Simulation summary

- aluminium arsenide, Mo incorporated on the Al sublattice: HSE06 minimum Mo–As interatomic distance in charge state +1 2.46 Å, displacement of Mo from the lattice site in charge state +1 0.08 Å, minimum Mo–As interatomic distance in charge state 0 2.49 Å, displacement of Mo from the lattice site in charge state 0 0.05 Å, minimum Mo–As interatomic distance in charge state -1 2.52 Å, displacement of Mo from the lattice site in charge state -1 0.00 Å
- Nb_i in amorphous Ta40W35Si25, relaxed from the largest voids, site-averaged: r2SCAN (remark: a learned potential made the glass) Nb Bader charge at the local minimum 0.51 e, V_B(Nb), relaxed site 15.5 Å³, m_Nb at the local minimum 0 Bohr magnetons, shortest interatomic distance from Nb after relaxation 2.50 Å
- pair of neutral Ta and Hg atoms in vacuum, lowest-energy state found, ratio of the interatomic potential to the unscreened nuclear repulsion: scalar-relativistic r2SCAN (remark: not checked against measurements) screening function at r = 1 Å 0.00381, screening function at r = 1.1 Å 0.00263
- hexagonal La2O3 in P-3m1, Ti on La's site, net spin 1 μB at charge 0 and 0 μB at charge -1, in a metastable form at charge 0: HSE06 (remark: the spin is unsure; a lower electronic state was found; one vibration describes it poorly; the host also self-traps holes; such values missed their lab check) 0 K emission peak width (FWHM) for capture of a VBM hole by the -1 charge state 0.37 eV
- amorphous In-Ga oxide (In:Ga = 1:5), O atom (neighbours Ga at 1.89 Å (which has 4 O), Ga at 1.93 Å (5 O), In at 2.25 Å (6 O), Ga at 2.26 Å (5 O)), defect-free, quenched sample 6, 1 eV broadening, energy scale calibrated to ZnO's measured peak: r2SCAN with a full core hole (remark: such values missed their lab check; a learned potential made the glass) O K-edge onset energy (σ = 0.25 Mb) 532.77 eV, centroid energy of the O K-edge absorption spectrum between 528 and 548 eV 538.55 eV, location of the 1st of 3 maxima in the O K-edge absorption cross-section 534.3 eV, O K-edge XAS peak position (peak 2 of 3) 538.0 eV, position of the 3rd of 3 oxygen K-edge X-ray absorption peaks 540.1 eV
- hydroxylated rutile SnO2(110) with terminal OH at 4.7 nm⁻² and bridging OH at 4.7 nm⁻², reaction O-H* + O-Sn(tBu)(NMe2)2* → (O)2Sn(tBu)(NMe2)* + HNMe2 (later ligand exchange; following O-H* + Sn(tBu)(NMe2)3 → O-Sn(tBu)(NMe2)2* + HNMe2; the grafted Sn is bonded to one O of the surface), cell cross-section 1.29 nm² parallel to the surface: r2SCAN+rVV10 (remark: sensitive to the slab's thickness) zero-point vibrational energy (ZPVE) correction to the reaction energy for forming the separated products -0.02 eV
- clean amorphous Al2O3, C atom (bonded to O and 2 C) of intact adsorbed acetylacetone (enol), θ = 0.90 nm⁻²: HSE06 ΔSCF on r2SCAN+rVV10 geometries (remark: not checked against measurements; one small patch, and a learned potential made the glass; at best metastable, as a reacted form is lower) C 1s binding energy shift vs. gas-phase acetylacetone (reference C bonded to O and 2 C, bond lengths to non-H atoms 1.31, 1.38 and 1.49 Å) -0.63 eV
- amorphous ternary oxide containing indium and zinc in a mole ratio of 5 to 1, O atom (bonded to 4 In; 2.68 Å from the defect) at interstitial H (charge +1; as a hydroxyl; nearest metals In at 2.6 Å, In at 2.8 Å, In at 2.9 Å, In at 2.9 Å and In at 3.1 Å): r2SCAN (remark: such values missed their lab check; a learned potential made the glass) ¹⁷O quadrupolar coupling constant C_Q 3.20 MHz, quadrupolar asymmetry parameter η_Q 0.70
- Ge(111), with one F on each top Ge atom, etch step (*Ge)2GeF2 + H2O(g) → (*Ge)GeF2(OH) + *GeH (H2O breaking the Ge-Ge back bond; once the site has reacted with 1 F2), 1.25 nm² cell: r2SCAN+rVV10 (remark: an adsorbed atom starts beneath the surface) Ge-O distance at the transition state (a bond that the reaction forms) 1.84 Å, Ge-H distance at the transition state (a bond that the reaction forms) 1.69 Å, oxygen–hydrogen separation in the transition state for the bond that breaks 1.32 Å, scissile Ge–Ge bond length in the transition-state geometry 3.84 Å, ν_imag(TS) (lower bound) 682 cm-1
- hydroxylated monoclinic HfO2(-111) slab carrying 2.3 terminal OH groups, 2.3 bridging OH groups and 2.3 H2O molecules per square nanometer of surface, surface Hf atom (bonded to 6 O, and to F of the adsorbate; 1.9 Å below the adsorbate-free surface's top heavy atom; one of 2 alike) beside reacted NF3 (split into FNO (with O from the slab, with no bond to the surface) and 2 × F (on Hf)), θ = 0.76 nm⁻²: r2SCAN ΔSCF on r2SCAN+rVV10 geometries (remark: its lab check passed, but had no case like this; its calibration, in a metal, may not carry over; other products may be lower; less sure for a transition metal in a compound) Hf 4f7/2 binding energy (referenced to the vacuum level of the adsorbate-free surface, calibrated to one measured line) 20.99 eV
- loss of one H atom from adsorbed Mo(CH2CHCH2)4 to the Mo(110) surface, leaving Mo(CH2CHCH2)3(CH2CHCH)* and H*, at a CH2CHCH2 precoverage of 2.9 per nm², 1.75 nm² of surface per periodic cell: RPBE//rev-vdW-DF2 (remark: the layer rearranges into a higher form than its reference, and a lower one may exist; the search may have missed a lower arrangement of the layer; a lower path may have been missed; any barrier to entering the layer is left out) E_TS relative to the gas-phase reactant 1.99 eV
- HBr adsorbed on InP(100)-(2×2), ending in P dimers with one H each, coverage 0.72 per nm², reacted: split into Br (on In) and H (on P), 1 Br-H bond opened: rev-vdW-DF2//r2SCAN+rVV10 (remark: not checked against measurements; other products may be lower) reactive adsorption energy from the gas (negative if exothermic) -1.13 eV
- surface-hydroxylated m-ZrO2(-111) (4.5 OH_br/nm²), N atom (bonded to 2 C and Si; accepting an H bond from O) of intact adsorbed SiH2(NEt2)2, θ = 0.75 nm⁻²: HSE06 ΔSCF on r2SCAN+rVV10 geometries (remark: not checked against measurements; a bond of the surface opens) core-level N 1s binding-energy shift relative to N bonded to 2 C and Si in gaseous SiH2(NEt2)2 -0.65 eV
- Si–N bond cleavage in Si(CH3)(NH2)2-NHSiH3 (a cluster model of SiCN) by H2F3⁻ in aqueous solution, 1 M etchant, 3 more waters treated explicitly, associative channel: ωB97M-V/SMD//B3LYP-D4 (remark: this method missed its lab check) ΔE_el(separated reactants → reactant complex) -84.4 kJ/mol, electronic energy of TS1 (Si–F bond formation) relative to the isolated reactants -66.6 kJ/mol, E_el(INT1, adduct) − E_el(separated reactants) -118.9 kJ/mol, electronic energy of the transition state involving 2 hydrogen transfers (TS2) referenced to the infinitely separated reactants -100.4 kJ/mol, relative electronic energy of the second intermediate (adduct, separated reactants set to zero) -140.2 kJ/mol, electronic energy change from the separated reactants to the third transition state, in which a new Si–F bond is formed -106.6 kJ/mol
- α-quartz SiO2(0001) with a geminal silanol density of 9.7 nm⁻², etch step (*O)2SiF2 + ClF3(g) → (*O)SiF3 + *OClF2 (ClF3 breaking the Si-O back bond), computational cell spanning 1.44 nm² in the surface plane: transition-state theory on rev-vdW-DF2//r2SCAN+rVV10 (remark: r2SCAN+rVV10 missed its lab check on barriers; a lower path may exist) decadic logarithm of the barrier-crossing frequency per vacant site in s⁻¹ from the gas at 1 Torr and 25 °C -14.6, decadic logarithm of the barrier-crossing frequency per vacant site in s⁻¹ from the gas at 1 Torr and 250 °C -8.3, decadic logarithm of the barrier-crossing frequency per vacant site in s⁻¹ from the gas at 1 Torr and 600 °C -4.7, log10 k (k in s⁻¹, reaction from the adsorbed state, 25 °C) -12.9, log10 k (k in s⁻¹, reaction from the adsorbed state, 250 °C) -2.5, log10 k (k in s⁻¹, reaction from the adsorbed state, 600 °C) 3.0
- Au_i in amorphous Ti37Al27C36, relaxed from the largest voids, site-averaged: PBEsol on r2SCAN geometries (remark: not checked against measurements; a learned potential made the glass; an estimate, as the glass settled further at some sites) dissolution energy relative to bulk Au -0.44 eV
- acid-hydrolytic rupture of the Si–N linkage of Si(OH)3-NHSi(NH2)3 (a molecular model of silicon nitride) by H3O⁺ in aqueous media, 1 M etchant, 3 more waters treated explicitly, associative channel: ωB97M-V/SMD//B3LYP-D4 (remark: this method missed its lab check; ωB97M-V's Si-N barriers are far below those from measured etch rates) in vacuo electronic energy contribution to the free energy of activation at 25 °C 46.6 kJ/mol, solvation contribution to the Gibbs free energy of activation (implicit solvent, 25 °C) 4.8 kJ/mol, zero-point energy contribution to the Gibbs free energy of activation at 25 °C -1.1 kJ/mol, thermal enthalpy contribution to the Gibbs free energy of activation at 25 °C -1.9 kJ/mol, activation entropy term −TΔS‡ at 25 °C 4.2 kJ/mol
- rhombohedral lead zirconate titanate 50/50 in R3m, Cr incorporated on the Pb sublattice, Wyckoff 3a site, 9-fold coordinated by O, mean neighbour distance 2.77 Å: HSE06 (remark: a lower state may be missing; less sure for a partly filled d or f shell; the host's gap is unsure; this method missed its lab check) (3+/+) level relative to the valence band maximum 1.19 eV, (3+/+) level's depth below the conduction band minimum 2.73 eV, (+/0) level relative to the valence band maximum 1.87 eV, (+/0) level's depth below the conduction band minimum 2.05 eV, (0/−) level relative to the valence band maximum 3.06 eV, (0/−) level's depth below the conduction band minimum 0.86 eV
- INT2 of the aqueous acid hydrolysis of the Si–N bond in the Si(NH2)3–NH2 silicon nitride model cluster with H3O⁺, 6 further explicit waters, etchant at 1 mol/L, associative path; at this point: adduct: B3LYP-D4/C-PCM Si–N_LG distance (LG: leaving group) 2.072 Å, d(Si–O) of the new bond 1.777 Å, angle of the new bond relative to the bond to the leaving group 178 degrees
- amorphous In-Ga oxide (In:Ga = 1:2), In atom (with a share of the trapped electrons; neighbours O at 2.13 and 2.17 Å; nearest metal Ga at 2.98 Å; 1.79 Å from the defect) at an O vacancy (charge 0; the missing O was bonded to 2 In and 2 Ga; nearest metals In at 1.8 Å, Ga at 2.1 Å, Ga at 2.1 Å, In at 2.6 Å and Ga at 3.3 Å): HSE06 on r2SCAN geometries (remark: such values missed their lab check, which had only other elements; a learned potential made the glass) C_Q(¹¹⁵In) -497 MHz, quadrupolar asymmetry parameter η_Q 0.78
- an uncharged 180° domain wall in an SnS-type monolayer of GeS, at +2% strain along the armchair axis with the other axis held, started on a row with an upper metal, two walls per 10 cells: PBEsol (remark: not checked against measurements; the wall may be at a saddle, and functionals differ widely) DW energy E_DW (negative if the striped state is preferred) 78.43 meV/Å, domain wall thickness from the maximum gradient between adjacent rows 5.7 Å, peak polar displacement between the walls normalised to that of the uniformly polarised layer 0.99
- an O vacancy near the interface of Al2O3 on As-terminated GaAs(001), 2.5 Å into the amorphous Al2O3 from interface 1, the upper As-terminated (001) face of GaAs against Al2O3, at a site bonded to 3 Al: HSE06 (remark: one site in one model; one charge is only metastable; this method missed its lab check; includes rebonding) optical (vertical) defect level for charge +1 → 0, referenced to the valence band edge of GaAs 0.46 eV, energy gained by relaxing the defect in charge state 0 from the geometry of charge state +1 1.16 eV, offset ΔQ of the potential energy minima in the configuration coordinate diagram, +1/0 3.5 amu^½ Å
- CH2CC–H bond-breaking step CH3CC* → CH2CC* + H* on Al-terminated D023-ZrAl3(110): r2SCAN+rVV10//rev-vdW-DF2 (remark: the same calculation in rev-vdW-DF2 missed its lab check) forward activation barrier from the adsorbed reactant 1.14 eV
- encounter complex in the gas-phase protolytic reaction of CoCl2 with HCOOH yielding Co(HCOO)Cl and HCl, quartet PES: ωB97X-D3(BJ) interatomic distance R(Co-Cl) for the bond cleaved during the reaction 2.21 Å, cobalt-chlorine bond order from Mayer analysis for the bond that the reaction breaks 0.79, interatomic distance R(H-O) for the bond cleaved during the reaction 1.01 Å, hydrogen-oxygen bond order from Mayer analysis for the bond that the reaction breaks 0.85, Co–O distance (bond formed in the reaction) 2.03 Å, Mayer bond order of the Co–O bond formed in the reaction 0.36